Simulation summary

[rev-vdW-DF2 with spin-orbit coupling] 4-layer stack of BN in Ab Bc Ab Bc stacking, stacking written from the bottom layer up, anion sites capitalized, field-effect doping with two symmetric gates, 300 K electronic temperature, no relaxation upon doping (remark: not checked against measurements): share of the doped holes in layer 3 from the bottom at p2D = 1×10¹³ cm⁻² = 0.30, share of the doped holes in layer 4 from the bottom at p2D = 1×10¹³ cm⁻² = 0.15, share of the doped holes in layer 1 from the bottom at p2D = 0.3×10¹³ cm⁻² = 0.55, share of the doped holes in layer 2 from the bottom at p2D = 0.3×10¹³ cm⁻² = 0.07, share of the doped holes in layer 3 from the bottom at p2D = 0.3×10¹³ cm⁻² = 0.31, share of the doped holes in layer 4 from the bottom at p2D = 0.3×10¹³ cm⁻² = 0.07
[DFT (LDA)] a 4-layer stack of MoS2 in AbA BcB CaC AbA stacking, sites lettered from the bottom, anions in capitals, doped by two symmetric gates, carriers at 300 K, atoms held fixed (remark: not checked against measurements): share of the doped holes in layer 3 from the bottom at p2D = 1×10¹³ cm⁻² = 0.48, share of the doped holes in layer 4 from the bottom at p2D = 1×10¹³ cm⁻² = 0.22, share of the doped holes in layer 1 from the bottom at p2D = 0.3×10¹³ cm⁻² = 0.03, share of the doped holes in layer 2 from the bottom at p2D = 0.3×10¹³ cm⁻² = 0.24, share of the doped holes in layer 3 from the bottom at p2D = 0.3×10¹³ cm⁻² = 0.50, share of the doped holes in layer 4 from the bottom at p2D = 0.3×10¹³ cm⁻² = 0.23